DFT results

orthorhombic Ti4N (Cmmm, orthorhombic); r2SCAN+DMFT at 600 K with a fixed double counting, paramagnetic; paramagnet's gap by DMFT 0.0 eV; mass enhancement by DMFT 1.17; electronic heat capacity coefficient γ by DMFT, per formula unit 6.5 mJ/(mol K²); largest instantaneous local moment along one axis by DMFT 1.59 μB; paramagnet's largest lasting local moment along one axis by DMFT 0.11 μB
trigonal HfYGe2N5 (P3m1, trigonal); DFT-r2SCAN; net magnetic moment 0.00 μB per atom
YIrS3 (Pnma); DFT-r2SCAN; formation energy -1.41 eV per atom
orthorhombic MgB2C2 (Pnnm, orthorhombic); DFT-r2SCAN; density 2.53 g/cm³; energy above competing phases -113 meV/atom; cohesive energy 6.09 eV/atom